Simulation summary

Formula & Symmetry & System & Functional & Remark & Result \\
\hline
Pt6Ca2Si3 & No. 157 & As_Si, 1 in 9 & WC & - & mean density of states in a window of roughly ±0.4 eV centred on E_F 0.401 states/eV per atom \\
TiNb2Si5Ge & C2 & - & HSE03 & - & mean density of states in a window of roughly ±0.4 eV centred on E_F 0.241 states/eV per atom; energy of mixing ΔE_mix (reference states: TiNb2Ge6 and TiNb2Si6, both in space group C222) 10.18 meV/atom \\
Li2FrAs & - & slab cut parallel to the (010) plane, about 14 Å thick (on the ordered crystal's own axes), with In for the outermost Li & r²SCAN & - & E_vac − E_CBM 3.15 eV \\
LaCrS3 & Pnma & (001) surface, 6.5 Å film & PBEsol+SOC & - & E_vac − E_CBM 3.93 eV \\
Al3PtIr14 & No. 6 & close pair & r²SCAN & - & mean density of states in a window of roughly ±0.4 eV centred on E_F 0.816 states/eV per atom; E_int of the pair (< 0 for attraction) 0.119 eV \\
W5Ag3 & Immm & (100) surface, 5.0 Å film & rev-vdW-DF2 & doubtful: the cell's symmetry or starting geometry may have kept it from a lower structure & mean density of states in a window of roughly ±0.2 eV centred on E_F 1.014 states/eV per atom \\
Ru4Ta3Sc & No. 123 & - & rMS-RPBEl & - & mean density of states in a window of roughly ±0.4 eV centred on E_F 0.932 states/eV per atom \\
ordered Mg0.4Zn0.6Se & No. 119 & - & PBEsol & - & electron effective mass m* 0.13 m_e \\
MnFe4Ni5 & P4/m & (101) surface, 8.9 Å film & PBEsol & - & specific surface energy 2.98 J/m^2 \\
Ag8SbP2 & No. 12 & - & r²SCAN & - & mean density of states in a window of roughly ±0.4 eV centred on E_F 0.218 states/eV per atom \\
(110)-oriented Cu5Rh surface & No. 123 & 11.0 Å film & r2SCAN+SOC & doubtful: it includes the strain energy of another functional's geometry & specific surface energy 1.86 J/m^2 \\
Al5Ni & No. 123 & - & r²SCAN & - & atomic volume 14.5 A^3/atom \\
PdPtNi4B2 & Amm2 & - & PET-OMat-S (machine-learned potential) & - & bulk modulus B_0 211 GPa \\
ZnBa2Si3 & No. 69 & Al_Zn, 1 in 4 & MACE-MPA-0 (machine-learned potential) & - & ΔE_sub 0.32 eV \\
Pd5V4 & - & slab cut parallel to the (001) plane, about 7 Å thick, with Pt for the outermost Pd & PBEsol & - & electron work function 4.81 eV \\
Y5Cu4Al & P4/mmm & (110) surface, 9.7 Å film & HSE06 & - & electron work function 3.30 eV \\